First-principles data

Calculations on an O atom (neighbours Ga at 1.86 Å (which has 4 O), Ga at 1.93 Å (3 O), Ga at 1.94 Å (5 O); 2.71 Å from the defect) at an O vacancy holding one H (charge 0; as H on metal; the missing O was bonded to 2 Ga and 1 Zn; nearest metals Ga at 1.6 Å, Zn at 2.1 Å, Ga at 2.8 Å, Ga at 3.1 Å and Ga at 3.2 Å) in amorphous Ga-Zn oxide (Ga:Zn = 5:1) with LAK on r²SCAN geometries (remark: a learned potential made the glass; this form is never the stable one in HSE06) yield an atomic s spin population ρs in the PAW sphere of 0.011 electrons and a p component of the local spin magnetization in the PAW sphere of 0.064 electrons.
Calculations on an In atom (neighbours O at 2.06, 2.08, 2.12, 2.16 and 2.24 Å; nearest metal Ga at 3.13 Å; 4.81 Å from the defect) at an O vacancy holding one H (charge 0; as H on metal; the missing O was bonded to 1 In, 1 Ga and 2 Zn; nearest metals Ga at 2.0 Å, In at 2.1 Å, Zn at 2.1 Å, Ga at 2.9 Å and Zn at 3.3 Å) in a-InGaZnO4 obtained at a quenching rate of 3 K ps⁻¹ with DFT-r2SCAN (remark: a learned potential made the glass; this form is never the stable one in HSE06) yield an atomic s spin population ρs in the PAW sphere of 0.001 electrons, a p component of the local spin magnetization in the PAW sphere of 0.001 electrons and a local d spin magnetization in the PAW sphere of 0.000 electrons.
With HSE06 on r²SCAN geometries, we obtain for an O atom (neighbours Ga at 1.85 Å (which has 4 O), Zn at 1.94 Å (4 O), Zn at 1.98 Å (4 O), Zn at 2.27 Å (3 O); 4.71 Å from the defect) at an O vacancy holding one H (charge 0; as H on metal; the missing O was bonded to 1 Ga and 3 Zn; nearest metals Zn at 1.9 Å, Zn at 2.1 Å, Ga at 2.1 Å, Zn at 3.0 Å and Ga at 3.3 Å) in a-GaZnO (Ga:Zn = 1:1) (remark: a learned potential made the glass; the structure isn't a minimum in HSE06; it may ionize in a larger cell; this form is never the stable one in HSE06) an atomic s spin population ρs in the PAW sphere of 0.014 electrons and a p component of the local spin magnetization in the PAW sphere of 0.035 electrons.
Calculations on an In atom (neighbours O at 2.03, 2.05, 2.07 and 2.07 Å; nearest metal Ga at 3.15 Å; 4.77 Å from the defect) at an O vacancy (charge +1; the missing O was bonded to 3 Ga; nearest metals Ga at 1.8 Å, Ga at 2.1 Å, Ga at 3.0 Å, Zn at 3.1 Å and Ga at 3.5 Å) in a-InGaZnO (In:Ga:Zn = 1:4:1) with DFT-r2SCAN (remark: a learned potential made the glass; this form is never the stable one in HSE06) yield an atomic s spin population ρs in the PAW sphere of 0.006 electrons, a p component of the local spin magnetization in the PAW sphere of 0.003 electrons and a local d spin magnetization in the PAW sphere of 0.000 electrons.
With HSE06 on r²SCAN geometries, we obtain for a Ga atom (neighbours O at 1.85, 1.87, 1.91 and 2.20 Å; nearest metal Ga at 2.82 Å; 4.17 Å from the defect) at an O vacancy holding one H (charge 0; as H on metal; the missing O was bonded to 2 Ga and 1 Zn; nearest metals Ga at 1.6 Å, Zn at 1.8 Å, Ga at 3.0 Å, Zn at 3.3 Å and Ga at 3.4 Å) in a-GaZnO (Ga:Zn = 2:1) (remark: a learned potential made the glass; this form is never the stable one in HSE06) an atomic s spin population ρs in the PAW sphere of 0.044 electrons, a p component of the local spin magnetization in the PAW sphere of 0.052 electrons and a local d spin magnetization in the PAW sphere of 0.015 electrons.
Calculations on an O atom (neighbours Ga at 1.84 Å (which has 3 O), Ga at 1.88 Å (5 O), Ga at 1.98 Å (3 O); 2.39 Å from the defect) at an O vacancy with one H 3.4 Å away (charge 0; as H on metal; the missing O was bonded to 3 Ga; the metals nearest to the vacant site are Ga at 2.2 Å, Ga at 2.4 Å, Ga at 2.6 Å, Ga at 3.1 Å and Ga at 3.3 Å) in amorphous-phase Ga2O3 with LAK on r²SCAN geometries (remark: a learned potential made the glass; this form is never the stable one in HSE06) yield an atomic s spin population ρs in the PAW sphere of 0.009 electrons and a p component of the local spin magnetization in the PAW sphere of 0.052 electrons.
With DFT-r2SCAN, we obtain for a Ga atom (neighbours O at 1.85, 1.86, 1.89 and 1.91 Å; nearest metal Ga at 3.07 Å; 6.69 Å from the defect) at an O vacancy holding one H (charge 0; as H on metal; the missing O was bonded to 1 In and 2 Ga; nearest metals Ga at 1.7 Å, Ga at 1.9 Å, Ga at 3.0 Å, Ga at 3.2 Å and In at 3.3 Å) in a-InGaO (In:Ga = 1:2) (remark: a learned potential made the glass; it may ionize in a larger cell; this form is never the stable one in HSE06) an atomic s spin population ρs in the PAW sphere of 0.008 electrons, a p component of the local spin magnetization in the PAW sphere of 0.005 electrons and a local d spin magnetization in the PAW sphere of 0.001 electrons.
With DFT-r2SCAN, we obtain for an H atom (neighbours Zn at 1.68 Å (which has 3 O), Zn at 1.70 Å (3 O); nearest O at 2.52 and 2.62 Å) at an O vacancy with one H 3.4 Å away (charge 0; as H on metal; the missing O was bonded to 1 Ga and 3 Zn; the metals nearest to the vacant site are Ga at 1.6 Å, Zn at 1.9 Å, Zn at 2.4 Å, Zn at 2.5 Å and Zn at 3.3 Å) in amorphous Ga-Zn oxide (Ga:Zn = 1:5) (remark: a learned potential made the glass; the structure isn't a minimum in HSE06; this form is never the stable one in HSE06) an atomic s spin population ρs in the PAW sphere of 0.001 electrons.
With LAK on r²SCAN geometries, we obtain for an In atom (neighbours O at 2.14, 2.14, 2.16, 2.21, 2.22 and 2.25 Å; nearest metal In at 2.99 Å; 2.77 Å from the defect) at an O vacancy with one H 3.9 Å away (charge 0; as H on metal; the missing O was bonded to 1 In and 2 Ga; the metals nearest to the vacant site are Ga at 1.4 Å, In at 2.2 Å, In at 2.5 Å, In at 2.6 Å and In at 3.6 Å) in a-InGaO (In:Ga = 3:1) (remark: a learned potential made the glass; this form is never the stable one in HSE06) an atomic s spin population ρs in the PAW sphere of 0.002 electrons, a p component of the local spin magnetization in the PAW sphere of 0.002 electrons and a local d spin magnetization in the PAW sphere of 0.001 electrons.
Calculations on an O atom (neighbours Ga at 1.85 Å (which has 4 O), Ga at 1.88 Å (3 O), Ga at 1.90 Å (5 O); 2.54 Å from the defect) at an O vacancy holding one H (charge 0; as H on metal; the missing O was bonded to 4 Ga; nearest metals Ga at 1.9 Å, Ga at 2.1 Å, Ga at 2.5 Å, Ga at 2.5 Å and Ga at 2.6 Å) in a-InGaO (In:Ga = 1:5) with LAK on r²SCAN geometries (remark: a learned potential made the glass; it may ionize in a larger cell; this form is never the stable one in HSE06) yield an atomic s spin population ρs in the PAW sphere of 0.009 electrons and a p component of the local spin magnetization in the PAW sphere of 0.038 electrons.